Simulation summary

initially bare rutile GeO2(110), after adsorbing 2.8 HCl per nm², 1.07 nm² cell; r²SCAN+rVV10 (remark: from a provisional projection; sensitive to the slab's thickness); initial-state average ICOHP of the back bonds to Ge left unbroken, for surface O that gains 1 added H neighbors -7.64 eV; bond-averaged ICOHP for intact back bonds from surface O with 1 added H to neighboring Ge, after modification -5.31 eV
I/Ge(100), coverage 12.5 I nm⁻², adsorbed on the clean p(2×2) buckled-dimer reconstruction, 1.28 nm² cell; r²SCAN+rVV10 (remark: a lower structure may exist; a rebuilt layer, which a real surface needn't reach; from a provisional projection); average ICOHP per intact Ge–Ge back bond before the surface is modified, for a lifted surface Ge that goes on to bind 2 added I -4.65 eV; ICOHP averaged over the remaining back bonds to Ge after the modification step, for a lifted surface Ge bonded to 2 of the added I atoms -4.16 eV